With r²SCAN on a learned potential's geometries, we obtain for an extra B atom in amorphous Ti42Si8N50 (mean over cells) (remark: a learned potential made the glass; too high, as those sites weren't relaxed in DFT) a median energy of the non-lowest sites above the most stable of 2.83 eV.